DFT results

With DFT-r2SCAN, we obtain for tetragonal Nb₂SrKO₆ in No. 123 a density of states within about 0.2 eV of the Fermi level of 0.179 states/eV per atom. Calculations on rhombohedral Hf₂CSi in No. 166 (+1% (0001) biaxial strain) with SevenNet-0 (machine-learned potential) yield a volume of 16 Å³/atom. With BLYP+U, we obtain for Cu4Al3GaO8 in P-3m1 a mean electron mass of 0.69 m_e. With SevenNet-l3i5 (machine-learned potential), we obtain for rhombohedral Al₂LuLaO₆ in No. 155 (remark: without LO-TO splitting) a top optical phonon of 725 cm-1. With rev-vdW-DF2, we obtain for Sc4Se3S in Pm-3m a calculated band gap of 0.0 eV. Calculations on cubic PtAlMo₆ in No. 200 with DFT-PBE yield a density of states within about 0.2 eV of the Fermi level of 0.600 states/eV per atom. Calculations on monoclinic NbTaTiHfN₄ in No. 10 with DFT-PBE yield a volume of 11 Å³/atom. With rev-vdW-DF2, we obtain for rhombohedral Au₄C₂Ge in No. 160 an energy of formation of 1.2 eV/atom. With DFT-PBEsol, we obtain for orthorhombic Mg₃PAs in No. 25 (+3% biaxial strain in (010), no Poisson relaxation) (remark: without LO-TO splitting) a top optical phonon of 343 cm-1. With DFT-PBEsol, we obtain for zinc-blende AlAs in F-43m (+1% biaxial strain in the (111) plane) an energy relative to the unstrained cell of 2.211 meV/atom and a mean in-plane stress, positive in tension of 1.538 GPa. With DFT-PBE, we obtain for orthorhombic Co₄Cr₃B₇ in No. 63 a volume of 8 Å³/atom. With PBE+U, we obtain for orthorhombic V₃MnO₆F₂ in No. 38 a lattice constant a of 12.29 Å, a lattice constant b of 6.339 Å and a lattice constant c of 6.713 Å. With DFT-PBE, we obtain for SiGe5N8 in Pm (+1.6% uniaxial strain along [010]) (remark: doubtful) a hole mass (harmonic mean over directions) of 1.429 m_e and an energy relative to the unstrained cell of 3.472 meV/atom. Calculations on rhombohedral CdPbSeTe in No. 160 with revTPSS yield an energy of formation of -0.4 eV/atom. Calculations on rhombohedral Ga₄YN₅ in No. 166 with DFT-PBE (remark: doubtful: it includes the strain energy of another functional's geometry) yield an energy of formation of -0.2 eV/atom. With rVV10, we obtain for monoclinic NiPS₃ in No. 12 (-0.75% (001) biaxial strain) a lowest optical phonon at the zone centre (negative if imaginary) of 108.0 cm⁻¹.